First-principles data

r²SCAN+rVV10 gives PF5 (phosphorus pentafluoride) in P63/mmc a computed bandgap energy of 8.5 eV.